First-principles data

HSE06-D3(BJ)//r2SCAN+rVV10 with a ωB97M-V cluster correction run on α-cristobalite SiO2(101) with 4.9 single silanols per nm², reaction O-H* + SnI4 → O-SnI3* + HI (first ligand exchange), 1.63 nm² cell (remark: not checked against measurements) finished: reactant adsorption energy (negative if bound) = -0.94 eV, overall reaction energy ΔE (isolated reactants → isolated products) = 0.22 eV, energy of reaction with all products still adsorbed, relative to the isolated reactants = -0.17 eV, energy of desorption of the volatile reaction product = 0.38 eV